Calculated properties

single Ir adatom on fcc Co(100); RPBE; shortest adatom–Co bond length at the saddle point of the hop with the lowest activation energy 2.30 angstrom; Δz from the clean surface's topmost atom, at the saddle point of the hop with the lowest activation energy 1.81 angstrom; Bader charge at the saddle point for the most favorable hop -0.46 e; unsigned Hirshfeld spin moment of the adatom in the transition state for the easiest hop 1.53 Bohr magnetons